Simulation summary

mBEEF run on TiAg2F8 (P-3m1, trigonal) finished: formation enthalpy = -2.3 eV per atom
GGA-PBEsol run on ZnInSiN3 (Cc, monoclinic) finished: isotropic shear modulus μ (Hill approximation) = 87.95 GPa, Hill-averaged Young's modulus = 226.5 GPa, Poisson's ratio (Voigt–Reuss–Hill average) = 0.287, longitudinal sound velocity vl (polycrystalline) = 7.086 km/s, polycrystalline transverse sound velocity = 3.870 km/s, ΘD (elastic) = 564.5 K
LAK run on zinc germanium nitride (R3m, rhombohedral), neutral vacant Ge site (VGe), simulation box of 28 atoms finished: highest spin magnetic moment among all atomic sites = 0.878 μ_B
HSE06 hybrid DFT run on (010)-oriented TiGa2F8 surface (C2/m, monoclinic), 3.4 Å thick film finished: ionization potential = 9.0 eV
PET-OMat-S (machine-learned potential) run on La5AuSn2 (Pbam, orthorhombic), substitutional Ge impurity at the Sn site (GeSn), site fraction 1/8 finished: ΔE_sub = 0.1 eV
TASK run on ordered Ga0.75Al0.25N (R3m, rhombohedral), substitutional C impurity at the N site (CN) (site 4 of 4), site fraction 1/16 finished: total spin moment ms of the cell = 0.995 μ_B, highest spin magnetic moment among all atomic sites = 0.312 μ_B
MS1 run on SrAgVO4 (P21/m, monoclinic), substitutional Zn impurity at the Ag site (Zn_Ag), site fraction 1/4 (remark: doubtful: it includes the strain energy of another functional's geometry) finished: ΔE_sub = -0.3 eV
MVS run on TaV2N (C2/m, monoclinic) finished: DOS near EF (about ±0.2 eV) = 0.512 states/eV per atom, average band velocity magnitude at EF = 3.488 10⁵ m/s
r2SCAN meta-GGA run on ZrRh2Cu (Fm-3m, cubic), neutral vacant Zr site (VZr), simulation box of 32 atoms finished: DOS near EF (about ±0.4 eV) = 0.735 states/eV per atom
r2SCAN meta-GGA run on (100)-oriented Rb2NiBr5 surface (I4mm, tetragonal), 11.1 Å thick film finished: ionization potential = 6.4 eV
r²SCAN+SOC run on (010)-oriented AgGaSTe surface (Cc, monoclinic), 12.7 Å thick film (remark: doubtful: it includes the strain energy of another functional's geometry) finished: surface formation energy = 0.3 J m⁻²
HISS+SOC run on Tl2Cu2SnSe4 (Fmm2, orthorhombic), neutral vacant Se site (VSe) (site 1 of 2), simulation box of 36 atoms finished: computed widest gap in the density of states around EF = 1.002 eV, computed energy gap between occupied and unoccupied states = 1.002 eV
vdW-DF run on karrooite (magnesium dititanate), substitutional Ta impurity at the Ti site (TaTi), site fraction 1/12 (remark: doubtful) finished: total spin moment ms of the cell = 0.001 μ_B, highest spin magnetic moment among all atomic sites = 0.002 μ_B
r2SCAN meta-GGA run on LiO2Cl (P42/ncm), sheet, 2 layers finished: CBM depth below vacuum = 1.8 eV
HLE16 run on Pb12S10TeSe (C2/m, monoclinic) (remark: doubtful) finished: electron band mass = 0.25 m_0
r2SCAN meta-GGA run on Na2MnGeO4 (Pc, monoclinic), neutral vacant Mn site (VMn), simulation box of 32 atoms finished: computed widest gap in the density of states around EF = 0.970 eV, computed energy gap between occupied and unoccupied states = 0.497 eV
HSE06 hybrid DFT run on NaYCoWO6 (P21, monoclinic), neutral Y on the W site (YW), 40-atom cell, μi = μi(pure element) (remark: doubtful: it includes the strain energy of another functional's geometry) finished: formation energy E_f = 0.9 eV
r²SCAN+rVV10 run on Mn4InCo7Si4 (Fd-3m, cubic), widely separated impurity pair (remark: doubtful) finished: pair interaction energy (negative = attractive) = 0.054 eV
HSE06 hybrid DFT run on Pd2AsTe, (11-20) film, about 8 Å thick, with S for the outermost Te finished: computed energy gap = 0.0 eV
HSE06 hybrid DFT run on InGa6As3Sb4 (Imm2, orthorhombic), neutral vacant Sb site (VSb) (site 4 of 4), simulation box of 28 atoms (remark: doubtful) finished: computed energy gap between occupied and unoccupied states = 0.000 eV
GGA-PBEsol run on CaMgGa2 (Fm-3m, cubic) finished: computed energy gap between occupied and unoccupied states = 0.000 eV
HSE06 hybrid DFT run on (001)-oriented FePd2Ni6 surface (C2/m, monoclinic), 10.8 Å thick film (remark: doubtful: the run may have ended in a false, metastable or unconverged electronic or spin state) finished: work function Φ = 4.2 eV
PET-MAD-S 1.6+D3(BJ) (machine-learned potential) run on Rb3TeF (Pm-3m) finished: isotropic shear modulus μ (Hill approximation) = 13.25 GPa, Hill-averaged Young's modulus = 33.10 GPa, elastic constant C11 = 46.48 GPa, elastic constant C12 = 9.77 GPa, elastic constant C44 = 10.62 GPa, Poisson's ratio (Voigt–Reuss–Hill average) = 0.249
DFT-LDA run on TiCl3 (C2/c) finished: highest spin magnetic moment among all atomic sites = 1.020 μ_B